We ran DFT-r2SCAN on intermetallic Y<sub>2</sub>RhPtAl<sub>4</sub> in Amm2 and found that its shear elastic modulus is 50.7 GPa, its modulus of elasticity in tension is 130 GPa, its Poisson's ratio σ is 0.28, its mass density is 6.37 g/cm³, its K is 95.4 GPa and its universal elastic anisotropy index is 0.73.
When Ag3O2(CO3)2 in P21/c is calculated with DFT-r2SCAN, the shear elastic modulus is 17.0 GPa, the modulus of elasticity in tension is 45.1 GPa, the Poisson's ratio σ is 0.33, the mass density is 4.57 g/cm³, the K is 39.4 GPa and the universal elastic anisotropy index is 2.0.